DFT results

gas-phase electron–SbO₂ collision process yielding the SbO⁺ fragment ion, a neutral O atom and 2 free electrons by PBE0-D3(BJ)//ωB97X-D3(BJ) (remark: not checked against measurements) => thermochemical threshold E_th(0 K) 11.23 eV
reaction cyclo[C(C(C)2)CHCHC(CH2)CHCH]* → cyclo[C(CC)CHCHC(CH2)CHCH]* + C* on Ru(0001) by harmonic transition-state theory on r²SCAN+rVV10//rev-vdW-DF2 (remark: the same calculation in rev-vdW-DF2 missed its lab check on barriers) => log10 of the forward rate coefficient in s⁻¹ at 200 °C 2.7, log10 of the forward rate coefficient in s⁻¹ at 300 °C 4.6, log10 of the forward rate coefficient in s⁻¹ at 400 °C 5.9, log10 of the backward rate constant in site⁻¹ s⁻¹ at 300 °C and unit coverages 2.3
gas-phase reaction SiF3Br → SiF2Br + F by a collision-limit estimate on ωB97M(2)//PBE0-D3(BJ) (remark: not checked against measurements) => log10 of the upper limit to the high-pressure-limit rate constant (s⁻¹) at 200 °C -54.7, log10 of the upper limit to the high-pressure-limit rate constant (s⁻¹) at 300 °C -42.0, log10 of the upper limit to the high-pressure-limit rate constant (s⁻¹) at 400 °C -33.1
freestanding (011)-oriented Hf₀.₅Zr₀.₅O₂ thin film 8 cation layers thick, cut from the ferroelectric orthorhombic Pca2_1 phase, polar axis c, Hf and Zr in alternate planes, at +3% biaxial strain, bare, faces named by its polarization as cut by r²SCAN+rVV10 (remark: not checked against measurements; the film left that phase as it relaxed, and what it became depends on the search) => interlayer separation Δz between cation planes 7 and 8 (plane 1 at the positive polar surface) 1.031 Å
amorphous InGaZnO4 (cooled at 270 K/ps), In atom (neighbours O at 2.09, 2.09, 2.11, 2.18 and 2.24 Å; nearest metal In at 3.10 Å; 7.96 Å from the defect) at an O vacancy holding one H (charge 0; as H on metal; the missing O was bonded to 2 In, 1 Ga and 1 Zn; nearest metals Ga at 1.8 Å, Zn at 1.8 Å, In at 2.3 Å, In at 3.5 Å and In at 3.6 Å) by LAK on r²SCAN geometries (remark: not checked against measurements; a learned potential made the glass; the isotropic part lacks core polarization; this form is never the stable one in HSE06) => ¹¹⁵In hyperfine tensor average (A_xx + A_yy + A_zz)/3 36.6 MHz, ¹¹⁵In hyperfine interaction along the principal axis of weakest coupling 34.3 MHz, intermediate-magnitude principal value of the ¹¹⁵In hyperfine tensor 34.4 MHz, largest-magnitude principal value of the ¹¹⁵In hyperfine tensor 41.0 MHz
gas-phase dissociative ionization e⁻ + HfCp2F2 → HfCpF2 + Cp⁺ + 2 e⁻ by r²SCAN-D4//ωB97X-D3(BJ) (remark: not checked against measurements) => thermochemical threshold E_th(0 K) 12.01 eV
clean Cu(111), reaction CoCp2 → Co(C5H5)* + C5H5* (CoCp2 = bis(cyclopentadienyl)cobalt), 0.88 nm² periodic slab, gas held at 10 Pa by transition-state theory on rev-vdW-DF2//r²SCAN+rVV10 (remark: this method missed its lab check on sticking probabilities; a higher saddle may lie on the way; an unconfirmed saddle; with estimated vibrations) => log10(k/s⁻¹) from the adsorbed state at 250 °C -3.3
non-crystalline In–Ga–Zn oxide with [In]:[Ga]:[Zn] = 1:1:2, O atom (bonded to 2 In, 1 Ga and 1 Zn; 3.17 Å from the defect) at an O vacancy holding two H (charge +2; as one H on metal and a hydroxyl; the missing O was bonded to 2 In and 2 Zn; nearest metals In at 2.0 Å, Zn at 2.5 Å, In at 2.8 Å, Zn at 3.1 Å and Zn at 3.5 Å) by DFT-r2SCAN (remark: not checked against measurements; a learned potential made the glass; without the cell's charged background, about 0.2 eV higher per unit of positive charge; with the core hole its sign may differ) => initial-state O 1s binding energy relative to the average for oxygen in the defect-free film 0.48 eV, initial-state ΔBE(O 1s) vs. the same atom without the defect -0.05 eV
elementary step CHCHCH* + * → C₂H₂* + CH* on Si-terminated CoSi₂(111) by r²SCAN+rVV10//rev-vdW-DF2 (remark: the same calculation in rev-vdW-DF2 missed its lab check) => activation barrier relative to the adsorbed reactant 1.36 eV
gaseous GaF, name: gallium monofluoride by ωB97M-V//ωB97X-D3(BJ) => E(cation, optimized) − E(cation, neutral geometry) -0.08 eV
gas-phase dissociative electron attachment e⁻ + SnEtCl → SnCl⁻ + C2H5 by B2GP-PLYP-D3(BJ)//ωB97X-D3(BJ) (remark: not checked against measurements) => thermochemical threshold E_th(0 K) 0.85 eV
one Ir adatom on freestanding perfect 1H-WSe₂ monolayer with the in-plane lattice expanded by 2% biaxially, where the adatom comes to rest by r²SCAN+rVV10 => Bader charge on the Ir atom -0.11 e, atomic moment of iridium by Hirshfeld analysis 0.64 μB, total magnetic moment 1 μB, shortest Ir–Se interatomic distance 2.35 Å, shortest Ir–W interatomic distance 2.66 Å
unsupported 8-cation-layer ZrO₂ (110) slab cleaved from the tetragonal P42/nmc phase, Miller indices referred to a 3.6 × 3.6 × 5.2 Å cell, 2 H₂O adsorbed per 26 Å² surface cell on each side by LDA on r²SCAN+rVV10 geometries (remark: the same calculation in r2SCAN+rVV10 missed its lab check) => specific surface energy (mean of both faces, relative to the crystal and free H2O at 0 K) -0.63 J m⁻², adsorption energy per H₂O relative to the bare film (negative if favorable) -2.236 eV
α-cristobalite SiO2(101) with 4.9 single silanols per nm², reaction O-Hf(NEtMe)3* + MeNH2 → O-Hf(NHMe)(NEtMe)2* + HNEtMe (co-reactant's ligand exchange; following O-H* + Hf(NEtMe)4 → O-Hf(NEtMe)3* + HNEtMe; the grafted Hf is bonded to one O and one OH of the surface), 1.63 nm² cell by r²SCAN+rVV10 (remark: not checked against measurements; other bonds change too) => reaction energy ΔE, separated reactants → separated products -1.21 eV, energy change from separated reactants to products still adsorbed on the surface -0.71 eV
layer of NH₃ adsorbed on the silicon-terminated (021) face of ZrSi₂ (indexed with c < a < b), surface cell area 0.92 nm² by rev-vdW-DF2 => Φ(θ = 4.4 nm⁻²) 2.91 eV, average Bader charge per adsorbate at a coverage of 4.4 nm⁻² -0.05 e, Φ(θ = 5.5 nm⁻²) 2.70 eV, average Bader charge per adsorbate at a coverage of 5.5 nm⁻² -0.07 e, Φ(θ = 6.6 nm⁻²) 2.60 eV, average Bader charge per adsorbate at a coverage of 6.6 nm⁻² -0.09 e
near-interface H interstitial at Al₂O₃ on Al₀.₂₅Ga₀.₇₅N(0001), 5.0 Å into the Al0.25Ga0.75N from interface 2, the N face, (000-1), of Al0.25Ga0.75N against Al2O3, bonded to 1 Ga + 1 N at charge +1, bonded to 1 Al + 2 Ga at charge -1 by DFT-r2SCAN (remark: one site in one model; one charge is only metastable; the same calculation in HSE06 missed its lab check) => E_t − E_v (+1/0), Al₀.₂₅Ga₀.₇₅N 3.07 eV
freestanding (011)-oriented HfO₂ thin film 8 cation layers thick, cut from the ferroelectric orthorhombic Pca2_1 phase, P ∥ c, OH⁻(ads) on the P+ face and H⁺(ads) on the P− face, 2 of each per 37 Å² cell by one-shot HSE06 on r²SCAN+rVV10 orbitals and geometries (remark: not checked against measurements; it may have no barrier to the lower form; sensitive to the arrangement of H; only metastable; the k-mesh can miss a band edge) => E_vac − E_CBM(bulk) at the positive polar face 0.63 eV, electron affinity from the bulk CBM at the negative polar surface -0.08 eV
wurtzite-type GaN doped with zinc on 8.33% of the cation sites and oxygen on 8.33% of the anion sites, fully relaxed, one Ga₄₄Zn₄N₄₄O₄ SQS, uniform switching through the layered hexagonal (P6_3/mmc) structure by r²SCAN+rVV10 => V_TS per cation 22.27 Å3, transition-state c/a ratio 1.421, theoretical E_g (at the transition state) 1.80 eV
polar orthorhombic (Pca21) ZrO2 with Sc on 12.5% of the cation sites and Ta on 12.5% of the cation sites, stress-free, one quasi-random Zr24Sc4Ta4O64 cell, single domain, axis 1 the long one and 3 along the polarization as counted from fluorite by DFT-PBEsol (remark: not checked against measurements) => 33 component of the piezoelectric strain tensor d -2.3 pm/V, 31 component of the piezoelectric strain tensor d -3.8 pm/V, 32 component of the piezoelectric strain tensor d -2.8 pm/V, 15 component of the piezoelectric strain tensor d -4.1 pm/V, 24 component of the piezoelectric strain tensor d 9.3 pm/V, substrate-clamped piezoelectric response d33,f along c -4.30 pm/V
Ti(CH₃)(NH₂)Cl₃(ads) → Ti(CH₃)Cl₃(ads) + NH₂(ads) on mixed-terminated (N/Ti) TiN(100) by harmonic transition-state theory on rev-vdW-DF2 (remark: this method missed its lab check on barriers) => log10 of the forward rate coefficient in s⁻¹ at 200 °C 0.2, log10 of the forward rate coefficient in s⁻¹ at 300 °C 2.4, log10 of the forward rate coefficient in s⁻¹ at 400 °C 3.9, log10 of the backward rate constant in site⁻¹ s⁻¹ at 300 °C and unit coverages 3.8
WCl₆ adsorbate on a clean TiSi₂(001) substrate (C54 phase), molecular adsorption, coverage 0.64 nm⁻² by r²SCAN+rVV10 (remark: the thin slab distorts; the surface is metastable, as it has a lower form; at best metastable, as a reacted form is lower in r2SCAN+rVV10) => surface deformation energy 0.44 eV, deformation energy of the adsorbate 1.68 eV, interaction energy of the deformed adsorbate and surface -6.48 eV, non-local dispersion part of the adsorption energy -0.51 eV
polar orthorhombic (Pca21) HfO2 with Ce on 12.5% of the cation sites, with the dopants filling adjacent cation planes in turn, normal to the polar phase's a axis, stress-free, Hf28Ce4O64 cell, single domain, axis 1 the long one and 3 along the polarization as counted from fluorite by r²SCAN+rVV10 (remark: not checked against measurements) => 33 component of the piezoelectric strain tensor d -3.4 pm/V, 31 component of the piezoelectric strain tensor d -2.2 pm/V, 32 component of the piezoelectric strain tensor d -2.3 pm/V, 15 component of the piezoelectric strain tensor d -2.1 pm/V, 24 component of the piezoelectric strain tensor d 6.9 pm/V, substrate-clamped piezoelectric response d33,f along c -4.88 pm/V
pristine NiSi(010) in the Pnma setting with b as the smallest lattice parameter, N atom (bonded to 2 C and Si, and to Si of the surface) of intact adsorbed SiMe3(NMe2), areal coverage of 0.89 per square nanometer by r²SCAN ΔSCF on r²SCAN+rVV10 geometries (remark: not checked against measurements; the thin slab distorts; the surface is metastable, as it has a lower form) => shift in nitrogen 1s binding energy, after adding the work function of the surface without adsorbate, from that of N bonded to 2 C and one Si in N,N-dimethyltrimethylsilylamine vapour 1.30 eV, initial-state term of the nitrogen 1s core-level shift (CLS) after adding the adsorbate-free surface's work function, taking nitrogen bonded to 2 C and Si in an isolated (CH₃)₃SiN(CH₃)₂ molecule as zero 3.82 eV, core-hole screening contribution to the N 1s BE shift with respect to N bonded to 2 C and one Si in the free Me3SiNMe2 molecule, with the pre-adsorption work function added -2.52 eV
OH adlayer on the Mo(111) surface, surface cell area 1.2 nm² by optB88-vdW//rev-vdW-DF2 => adlayer formation energy per adsorbate at 0.8/nm², with gaseous H₂O and H₂ as reference states -1.33 eV, adlayer formation energy per adsorbate at 3.3/nm², with gaseous H₂O and H₂ as reference states -1.47 eV, adlayer formation energy per adsorbate at 5.8/nm², with gaseous H₂O and H₂ as reference states -1.44 eV, adlayer formation energy per adsorbate at 7.5/nm², with gaseous H₂O and H₂ as reference states -1.45 eV, adlayer formation energy per adsorbate at 9.2/nm², with gaseous H₂O and H₂ as reference states -1.39 eV, adlayer formation energy per adsorbate at 11.6/nm², with gaseous H₂O and H₂ as reference states -1.24 eV
a-In-Zn-O (In:Zn = 1:1) containing an O_i defect, at a site where it rests at charge 0 as a peroxide ion, with O bonded to Zn at 1.94 Å, In at 2.22 Å, Zn at 2.38 Å, and O bonded to Zn at 1.95 Å, In at 2.28 Å, Zn at 2.47 Å, Fermi level at the conduction band minimum, against ½O2 by HISS (remark: a learned potential made the glass; not checked against measurements, and a related check on crystals missed; one site in one model) => defect formation energy E^f[X^q] for q = 0 1.00 eV, defect formation energy E^f[X^q] for q = -2 -0.89 eV
O-deficient site (V_O) with added F close to the a-Al₂O₃/a-InGaZnO₄ interface, d_int = 0.4 Å (in a-Al₂O₃, from interface #2) by DFT-r2SCAN (remark: one site in one model; not checked against measurements) => binding energy of F relative to a free F atom (positive if bound), charge state +1 before and after binding 6.61 eV
Si(111):H with a single H on every topmost Si atom, O atom (bonded to Ru, and to Si of the surface; one of 2 alike) of intact adsorbed RuO4, areal coverage of 0.87 per square nanometer by PBEsol ΔSCF on r²SCAN+rVV10 geometries (remark: not checked against measurements; at best metastable, as a reacted form is lower; a bond of the surface opens; less sure, as electrons probably drifted into a level that the hole pulls down) => O 1s BE shift (reference: O attached to Ru in RuO₄ vapor) -3.65 eV
decomposition of chemisorbed or physisorbed CH₃CCHCCH₂ to surface-bound CH₂CCHCCH₂ and H on Al/Rh-terminated RhAl(110) by harmonic transition-state theory on r²SCAN+rVV10//rev-vdW-DF2 (remark: the same calculation in rev-vdW-DF2 missed its lab check on barriers) => log10 of the forward rate coefficient in s⁻¹ at 200 °C 9.4, log10 of the forward rate coefficient in s⁻¹ at 300 °C 10.0, log10 of the forward rate coefficient in s⁻¹ at 400 °C 10.5, log10 of the backward rate constant in site⁻¹ s⁻¹ at 300 °C and unit coverages 8.4
the gas-phase dissociative ionization e⁻ + tBuNHNH2 → NHtBu⁺ (rearranged) + NH2 + 2 e⁻, parent molecule: tert-butylhydrazine by r²SCAN-D4//ωB97X-D3(BJ) => thermochemical threshold E_th(0 K) 7.41 eV
a-SiC:H with 42 at.% H (modeled as Si₄₀C₄₄H₆₀), reaction Si-CH3 + H2 → Si-H + CH4 of one molecule with one Si-CH3 bond, one representative site: d(Si–C) = 1.88 Å, attacked Si neighbors 4 C, leaving C neighbors 3 H + 1 Si, ∠Si–C–X = 109°, 112°, 113° from this bond by r²SCAN+rVV10 (remark: the glass is a bond-switching model) => change in zero-point energy on forming the prereaction complex from the gas-phase molecule and the empty glass 0.10 eV, ΔE_ZPE for the reaction of the free gas with the empty glass, with the by-product removed to the gas phase 0.17 eV
Si-Si bond cleavage in Si(SiH₃)₂(OH)-SiH₃ (a cluster model of silicon) by NH₃ in aqueous solution, 3 additional explicit water molecules, 1 M etchant, direct pathway without adduct formation by LC-ωPBE-D3(BJ)/SMD//B3LYP-D4 (remark: this method missed its lab check) => free energy of the pre-reaction complex with respect to the isolated reactants at 25 °C 17.8 kJ mol⁻¹, ΔG(TS1) vs. separated reactants (Si-N forms, Si-Si breaks, 25 °C) 132.3 kJ mol⁻¹, Gibbs free energy of the intermediate (bond cleaved, new group on the central atom) relative to the separated reactants at 25 °C 119.7 kJ mol⁻¹, Gibbs free energy of the second transition state (H transfer) relative to the separated reactants at 25 °C 117.1 kJ mol⁻¹, Gibbs energy ΔG of the post-reactive complex relative to the reactants at infinite separation (25 °C) -22.9 kJ mol⁻¹
polar Pca2₁ phase of Hf₀.₅Zr₀.₅O₂ with 18.8 cat.% Yb and compensating vacancies on 4.69% of O sites, σ = 0, Hf₁₃Zr₁₃Yb₆O₆₁ SQS (one configuration), homogeneous P reversal through P4_2/nmc by r²SCAN+rVV10 (remark: not checked against measurements; the polar phase is strongly distorted; the tetragonal structure is distorted; the reversed state isn't stable) => ΔE‡ to reach the t phase 14.1 meV per formula unit